Computed values

Task: estimate the r2SCAN+rVV10//rev-vdW-DF2 result for the reaction tmm* + O* → CH2C(CH)CH2* + OH* on Ru(10-11) (tmm: trimethylenemethane) (remark: not checked against measurements).
Answer: ΔrE for separately adsorbed species 0.40 eV

Task: estimate the rev-vdW-DF2 result for the reaction CH3OH* → CH2OH* + H* on Mo(321) (remark: not checked against measurements).
Answer: ΔrE for separately adsorbed species -0.60 eV

Task: estimate the optB88-vdW//rev-vdW-DF2 result for the reaction BOC(CF3)(CHC(CF3)(O))* → hfac* + B* on Rh(211) (hfac: hexafluoroacetylacetonate) (remark: not checked against measurements).
Answer: ΔrE for separately adsorbed species 0.62 eV

Task: estimate the r2SCAN+rVV10 result for the reaction [C11H19O2]* + HfCp(NMe2)3 → NMe2* + [C11H19O2]Hf(C5H5)(NMe2)2* (HfCp(NMe2)3 = (cyclopentadienyl)tris(dimethylamido)hafnium) at a full inhibitor layer of 2,2,6,6-tetramethyl-3,5-heptanedione (enol) (bound by Hthd + OH* → C11H19O2* + H2O; 1.4 per nm²), less one molecule per cell, on amorphous SiO2 with 4.1 OH per nm² (1.45 nm² cell) (remark: not checked against measurements; one patch of a glass that a learned potential made; other bonds change too; the slab has a lower form).
Answer: ΔEr for forming the adsorbed products from the non-interacting reactants -2.13 eV

Task: estimate the HSE06-D3(BJ)//r2SCAN+rVV10 result for the reaction PH2* → PH* + H* (decomposition of an adsorbed fragment; the group's H moves to a surface Si atom that is two bonds from its site, and its P atom bonds to a surface Si atom that is two bonds from its site) at the two atoms of one dimer (Si-PH2 and Si-H) on otherwise clean Si(001)-2×1, strained by +3.0% in its plane (2.51 nm² cell) (remark: not checked against measurements; a bare dimer is flat rather than buckled in some state; on this stretched face a flat dimer may be lower).
Answer: reaction energy to the product, at the best site found -0.49 eV